We ran hybrid DFT (HSE06) on Nb substituting for Sn in Sr2SnF8 (space group C2/m) (1 in 4) (remark: doubtful: two programs disagree under PBEsol) and found that its largest local spin magnetic moment μ_spin is 0.560 μB.